DFT (r2SCAN) gives Pd$_7$SnP$_2$ (palladium tin phosphide) (No. 139) a compression modulus of 169 GPa.